DFT results

BaMgLaBiO5 (Imm2)
functional: DFT-PBEsol
remark: doubtful: the cell and its end members may not have kept one structure
ΔH_mix relative to BaMgLa2O5 (Immm) and BaMgBi2O5 (Immm): -8.764 meV/atom